{"compound": "cooperite (platinum monosulfide)", "method": "GFN1-xTB (tight binding)", "remark": "doubtful: it relaxed to a cell whose proportions differ from the given one's by over 8%", "lowest optical phonon frequency at Γ (imaginary shown as negative) [cm-1]": 76.09}
{"compound": "BaSbAsO6", "space_group": "#149", "system": "at a pressure of 4 GPa", "method": "HSE06 hybrid DFT", "lowest optical phonon frequency at Γ (imaginary shown as negative) [cm-1]": 103.2}